DFT results

When Pb2GeSiO6 (space group Pmn21) is calculated with r2SCAN meta-GGA, the net magnetization is 0.00 Bohr magnetons per atom.

We ran r2SCAN meta-GGA on Cs3BaI5 (space group R-3c) and found that its net magnetization is 0.00 Bohr magnetons per atom.

When CsLi2Sb (space group Fm-3m) is calculated with r2SCAN meta-GGA, the net magnetization is 0.00 Bohr magnetons per atom.

When α-ferric oxide is calculated with r2SCAN+U, the net magnetization is 0.00 Bohr magnetons per atom. Measurements on it find a saturation moment per atom of 0.002 μB (α (hematite), in a saturating field, along perpendicular to [111], weak ferromagnetic moment of canted antiferromagnet).

We ran r2SCAN+rVV10 on Li2AgSb (space group Fm-3m) and found that its net magnetization is 0.00 Bohr magnetons per atom.

We ran HSE06 hybrid DFT on barium germanate (space group P212121) and found that its net magnetization is 0.00 Bohr magnetons per atom.

We ran GGA-PBE on Sc2Pt (space group Fddd) and found that its net magnetization is 0.00 Bohr magnetons per atom.

We ran r2SCAN meta-GGA on ScFeB4 (space group Pbam) and found that its net magnetization is 0.00 Bohr magnetons per atom.

When K4MnN3 (space group C2/m) is calculated with r2SCAN meta-GGA, the net magnetization is 0.00 Bohr magnetons per atom.

When Sc6RhTe2 (space group P-62m) is calculated with GGA-PBE, the net magnetization is 0.00 Bohr magnetons per atom.

When TlPbF3 (space group Pna21) is calculated with r2SCAN+rVV10, the net magnetization is 0.00 Bohr magnetons per atom.

When Li3CuCl4 (space group I-42m) is calculated with r2SCAN meta-GGA, the net magnetization is 0.00 Bohr magnetons per atom.

We ran r2SCAN meta-GGA on NaNiCo2O6 (space group C2/m) (remark: the magnetic order is undecided) and found that its net magnetization is 0.10 Bohr magnetons per atom.

When La2Co3Si (space group R-3m) is calculated with r2SCAN meta-GGA, the net magnetization is 0.05 Bohr magnetons per atom.

When CoFeO2(OH)2 (space group Pm) is calculated with r2SCAN+rVV10, the net magnetization is 0.00 Bohr magnetons per atom.

We ran r2SCAN meta-GGA on Y2Ni3Ir (space group R-3m) and found that its net magnetization is 0.00 Bohr magnetons per atom.